First-principles data

crystal	space group	functional	result
orthorhombic RhSiSr	Pnma, orthorhombic	r2SCAN	volumetric mass density 6.11 g/cc; energy relative to the most stable decomposition products 197 meV per atom; cohesive energy 4.62 eV per atom; total DOS at the Fermi energy 0.48 per eV per atom
orthorhombic N<sub>2</sub>NaNi<sub>2</sub>Sr	Pmmm, orthorhombic	r2SCAN	average volume per atom 16 Å³ per atom
CsAgCdSe2	P21/c	r2SCAN+rVV10	average volume per atom 28 Å³ per atom
half-Heusler LuPtSb	-	r2SCAN+rVV10	formation enthalpy -1.3 eV per atom